At the r²SCAN+rVV10 level, monoclinic Br4 O1 Rb1 Ta1 (space group C2, #5) shows an exfoliation energy of 13.8 meV/Å², an E_exf per atom of 61 meV per atom, a depth of the monolayer valence band maximum below the vacuum level of 7.36 eV and a single-layer electron affinity of 4.80 eV. At the r²SCAN level, a neutral Mn vacancy in Mn3GaC (space group Pm-3m) (Mn-rich) shows an unrelaxed defect formation energy of 1.56 eV and a change in net magnetic moment of 4.1 Bohr magnetons. According to HSE06, an orthorhombic Cd1 Hg1 S2(100) slab (space group Pmn21, #31) (terminated by Cd1 Hg1 S2 over Cd1 Hg1 S2, from the bulk band edges) has a VBM depth below vacuum of 6.12 eV. At the r²SCAN+rVV10 level, the (001) surface of α-GeSe (space group Pnma) (ending in Ge over Se) shows a scalar surface stress ½ Tr f (positive if tensile) of 0.4 N/m.